transition-state theory on ωB97M-V//r2SCAN+rVV10 with a CCSD(T) cluster correction run on Si(100)-(2×1), with one OH and one H on each dimer, and every OH on the same side of the row, etch step (*Si)2(*SiH)Si(OH) + H2O(g) + H2O(g) → (*Si)(*SiH)Si(OH)2 + *SiH + H2O(g) (H2O breaking the Si-Si back bond, with a second H2O as the proton's relay), 1.18 nm² cell (remark: r2SCAN+rVV10 missed its lab check on barriers; a higher saddle may lie on the way) finished: log10(k/s⁻¹) from the adsorbed state at 25 °C = -18.5, log10(k/s⁻¹) from the adsorbed state at 250 °C = -5.5, log10(k/s⁻¹) from the adsorbed state at 600 °C = 1.4